First-principles data

a free-standing (010) film of 7 cation layers cut from β (C2/m) Ga2O3, indexed on a 12.2 × 3.0 × 5.8 Å cell, bare
functional: PBEsol on r²SCAN+rVV10 geometries
remark: not checked against measurements
surface energy (mean of both faces): 1.37 J/m²
energy relative to the bulk β (C2/m) phase: 422.2 meV per cation
magnitude of the difference between its faces' vacuum levels: 0.00 eV

unsupported (100) nanosheet comprising 8 cationic layers of t-Hf0.5Zr0.5O2 (P42/nmc), indexed on a 3.6 × 3.6 × 5.2 Å cell, Hf and Zr in alternate planes, bare
functional: r²SCAN+rVV10
remark: not checked against measurements; it may have no barrier to the lower form; only metastable
surface energy (mean of both faces): 1.90 J/m²
energy relative to the bulk monoclinic (P21/c) phase: 644.7 meV per cation
energy above the lowest structure found for this film: 86 meV per cation

slab model of the orthorhombic Pbcn HfO2 (100) surface (free-standing, 5 cation layers), indexed on a 4.9 × 5.7 × 5.2 Å cell, bare
functional: HSE06 on r²SCAN+rVV10 geometries
remark: not checked against measurements; it may have no barrier to the lower form; only metastable
surface energy (mean of both faces): 1.94 J/m²
energy relative to the bulk monoclinic (P21/c) phase: 785.2 meV per cation
magnitude of the difference between its faces' vacuum levels: 0.00 eV

a free-standing (110) film of 10 cation layers cut from rock salt (Fm-3m) ZnO, 2×2 cell, with 5 H2O taken up on each face per 51 Å² cell
functional: one-shot HSE06 on r²SCAN+rVV10 orbitals and geometries
remark: the same calculation in r2SCAN+rVV10 missed its lab check
surface energy (mean of both faces, relative to the crystal and free H2O at 0 K): -0.38 J/m²
energy change from the bare film (per H2O taken up, negative if favorable): -1.291 eV

slab model of the orthorhombic Pbcn ZrO2 (011) surface (free-standing, 8 cation layers), indexed on a 5.0 × 5.6 × 5.2 Å cell, bare
functional: HSE06 on r²SCAN+rVV10 geometries
remark: not checked against measurements; the Pbcn crystal isn't quite a minimum; it may have no barrier to the lower form; only metastable
surface energy (mean of both faces): 1.62 J/m²

free-standing GeO2 in the rutile structure (P42/mnm, (100) slab, thickness = 6 cation layers), 2×2 cell, with 5 H2O taken up on each face per 51 Å² cell
functional: LDA on r²SCAN+rVV10 geometries
remark: the same calculation in r2SCAN+rVV10 missed its lab check
surface energy (mean of both faces, relative to the crystal and free H2O at 0 K): -0.96 J/m²
energy change from the bare film (per H2O taken up, negative if favorable): -1.476 eV

a free-standing (100) film of 6 cation layers cut from rutile (P42/mnm) SnO2, 2×1 cell, with 3 HF taken up on each face per 30 Å² cell
functional: r²SCAN+rVV10
remark: not checked against measurements
surface energy (mean of both faces, relative to the crystal and free HF at 0 K): -0.76 J/m²
energy relative to the bulk rutile (P42/mnm) phase and free HF at 0 K: -241.2 meV per cation
energy change from the bare film (per HF taken up, negative if favorable): -1.546 eV

(0001)-oriented cobalt surface (space group No. 194), unreconstructed
functional: r²SCAN+rVV10 on rescaled PBEsol geometries
remark: not checked against measurements
surface energy: 2.53 J/m²
lab value: Co (Fm-3m): mean surface energy 1.95 J/m² (solid-vapour, near melting point)

nickel (space group No. 225), (3 -1 1) facet, unreconstructed, vicinal to (100)
functional: LDA on rescaled PBEsol geometries
remark: not checked against measurements
surface energy: 2.96 J/m²

(533)-oriented tungsten surface (space group No. 229), unreconstructed, vicinal to (211)
functional: r²SCAN+rVV10 on rescaled PBEsol geometries
remark: not checked against measurements; run without spin, though a magnetic state lies lower
surface energy: 4.18 J/m²
lab value: W (bcc, Im-3m): mean surface energy 2.8 J/m²

(100)-oriented platinum surface (space group No. 225), unreconstructed
functional: LDA on rescaled PBEsol geometries
remark: not checked against measurements
surface energy: 2.41 J/m²
lab value: Pt (Fm-3m): mean surface energy 2.28 J/m² (at the melting point)

(243)-oriented titanium nitride surface (space group No. 225), unreconstructed, vicinal to Ti-ended (111), second lowest-energy edge termination in PBEsol at midway chemical potentials, whose least coordinated atom is Ti with 2 neighbours, stoichiometric
functional: RPBE on rescaled PBEsol geometries
remark: not checked against measurements
surface energy (chemical potentials midway between the pure elements' limits): 3.18 J/m²

freestanding (100)-oriented film of rocksalt AlN (Fm-3m, 8 cation layers thick), 2×2 cell, with 2 HF taken up on each face per 32 Å² cell
functional: r²SCAN+rVV10
remark: not checked against measurements; it may have no barrier to the lower form; only metastable
surface energy (mean of both faces, relative to the crystal and free HF at 0 K): 0.23 J/m²
energy relative to the bulk wurtzite (P63mc) phase and free HF at 0 K: 318.3 meV per cation
energy change from the bare film (per HF taken up, negative if favorable): -1.605 eV
energy above the lowest structure found for this film: 220 meV per cation

free-standing slab model of the anatase (I41/amd) TiO2 (100) surface containing 8 cation layers, 2×1 cell, with 2 × (3 O replaced by 2 N) on each face per 72 Å² cell
functional: PBEsol on r²SCAN+rVV10 geometries
remark: not checked against measurements
surface energy (mean of both faces, relative to the crystal and free NH3 and H2O at 0 K): 2.68 J/m²
energy change from the bare film (per 3 O replaced by 2 N, taking up NH3 and giving off H2O, negative if favorable): 4.462 eV
magnitude of the difference between its faces' vacuum levels: 0.00 eV

P-3m1 hexagonal La2O3 (0001) film, free-standing, 8 cation layers, indexed on a 3.9 × 3.9 × 6.1 Å cell, bare
functional: one-shot HSE06 on r²SCAN+rVV10 orbitals and geometries
remark: not checked against measurements
surface energy (mean of both faces): 0.72 J/m²
energy relative to the bulk hexagonal (P-3m1) phase: 149.8 meV per cation